First-principles data

PET-OMAD-S (machine-learned potential) predicts that Cu2Hg2Sc2TeS5 in P1 has a lowest optical phonon frequency at Γ (imaginary shown as negative) of 25.57 cm-1.